Calculated properties

When a surface Hf atom (bonded to 7 O, and to S of the adsorbate; 1.5 Å below the adsorbate-free surface's top heavy atom) beside reacted MeSH (split into CH3S (on Hf) and H (on O)) on bare monoclinic HfO2(-111) (coverage 0.76 per nm²) is calculated with PBEsol ΔSCF on r²SCAN+rVV10 geometries (remark: its lab check passed, but had no case like this; its calibration, in a metal, may not carry over; other products may be lower; less sure for a transition metal in a compound), the E$_B$(Hf 4f7/2) (adsorbate-free surface E$_{vac}$ = 0, calibrated to one experimental line) is 21.30 eV.